DFT results

Formula	Symmetry	System	Method	Result
GeTe (100) surface	P4/m, tetragonal	t_film = 11.1 Å	DFT-PBEsol	ionization potential (IP) 4.52 eV
Pt7Cu	Fm-3m	Ga substituting for Cu, 1 in 4	hybrid DFT (HSE06)	electronic DOS in a window of about ±0.4 eV centered on the Fermi energy 0.834 states/eV per atom
NbMo5PtAg	Pmm2, orthorhombic	In at the Ag position, substitution level 1/4	DFT (r2SCAN)	unit-cell edge length a 5.029 angstrom; lattice parameter b 5.044 angstrom; cell length c 5.048 angstrom; mean distance between the dopant and its 12 nearest neighbours 2.844 angstrom; change in cell volume per atom 0.518 %
InGa3AsPSb2	I212121, orthorhombic	-	DFT (r2SCAN)	cell volume per atom 26.5 A^3/atom